Simulation summary

At the HSE06@PBE level, SnGeO4 (space group Cmmm) (-2% biaxial strain in the (001) plane) shows a calculated band gap of 2.57 eV.

According to DFT-PBEsol, Ba2 Ca1 S6 W1 (space group I4/m) (biaxially strained by +3% in the (100) plane) (remark: doubtful: the gap is so narrow that the bands may be crossed or inverted) has a calculated band gap of 0.10 eV.

According to DFT (LDA), Mo1 Pt1 (space group P-6m2) (pressure: 8 GPa) has a calculated band gap of 0.00 eV.

According to HSEsol, Hf1 O8 Sn3 (space group I-42m) has a calculated band gap of 3.25 eV.

According to revPBE, Co5 Fe6 V1 (space group Cmmm) (shear strain of +4.5% between the [100] and [010] directions) (remark: doubtful) has a calculated band gap of 0.00 eV.

At the DFT-r2SCAN level, V5B2Si (space group I4/mcm) (-1% uniaxial strain along [001]) shows a calculated band gap of 0.00 eV.

At the RPBE level, Hf1 O6 Ru1 Sr2 (space group I4/m) (uniaxially strained by +1.6% along [100]) shows a calculated band gap of 0.00 eV.

According to r²SCAN+rVV10, Al1 B1 N2 (space group Pmm2) has a calculated band gap of 3.20 eV.

According to r²SCAN+rVV10, N1 Nb1 Ta1 (space group P4/nmm) has a calculated band gap of 0.00 eV.

At the PBE+D3(BJ) level, Mo1 Re1 S8 W2 (space group P-6m2) (shear strain of +3% between the [1-100] and [0001] directions) shows a calculated band gap of 0.00 eV.

At the PBE0@PBE level, Cd1 Mg2 O6 Zn3 (space group Pmmm) shows a calculated band gap of 3.29 eV.

At the GW (G0W0 from PBE) level, Ge2 Si1 (space group I-4m2) shows a calculated band gap of 0.93 eV.